DFT results

a (110) SrTiO3/BaZrO3 perovskite SL (period of 1 + 1 cation planes, relaxed to zero stress) was studied in r²SCAN+rVV10 (remark: not checked against measurements), where its energy relative to 0.5 perovskite SrTiO3 + 0.5 perovskite BaZrO3 equals 163.9 meV per formula unit.